Calculated properties

At the rev-vdW-DF2 level, an ordered monolayer of the thiol C10H5F17S (R-SH → RS* + ½ H2, R = 1H,1H,2H,2H-perfluorodecyl) on bare (110)-oriented niobium surface (areal density 3.26 nm⁻², 1-molecule supercell) (remark: not checked against measurements) shows a ΔE_rxn per molecule (vs uncoated surface + gas, negative if favourable) of -3.36 eV, an areal reaction energy ΔE/A (uncoated surface and gas as reference, ΔE < 0 favorable) of -11.0 eV/nm² and a substrate workfunction (WF) before SAM deposition of 4.68 eV.